Calculated properties

Q: What does r²SCAN give for BaZnAsF (P4/nmm)?
A: The S11 + S12 at 0 K is 10.1 1/TPa, the s13(0 K) is -5.03 1/TPa and the s33(0 K) is 18.4 1/TPa.

Task: estimate the r²SCAN result for CsVOF4 (Pnma, #62) (remark: has imaginary modes).
Answer: frequency of the most unstable phonon mode -32 1/cm, highest phonon frequency ω_max 1086 1/cm and frequency of the uppermost LO branch as q → 0 1086 1/cm

Q: What does r2SCAN + SOC give for intermetallic BaAgBi (P63/mmc, #194) (remark: The undoped crystal's own electrons and holes change the coefficient by 10 μV/K or more up to 10¹⁹ per cm³ at 300 K, up to 10¹⁹ at 600 K and up to 10²⁰ at 900 K, and the second set's often at heavier doping and lower temperature too. Those values, of which some even have their sign reversed, hang on the overlap, and on giving electrons and holes the same relaxation time. r2SCAN can close a real gap)?
A: The ratio of electrical conductivity to relaxation time at 300 K without doping is 2.2 ×10¹⁸ per Ω m s, the ratio of electrical conductivity to relaxation time at 600 K without doping is 4.9 ×10¹⁸ per Ω m s and the ratio of electrical conductivity to relaxation time at 900 K without doping is 8.5 ×10¹⁸ per Ω m s.

Q: What does r2SCAN+U give for ordered W0.5Mo0.5F3 (R-3, #148) (calculated at 300 K)?
A: The a-axis lattice thermal conductivity of a single 100 nm grain is 4.4 W/(m·K), the intragrain lattice thermal conductivity along b for a grain size of 100 nm is 4.4 W/(m·K) and the intragrain lattice thermal conductivity along c for a grain size of 100 nm is 6.9 W/(m·K).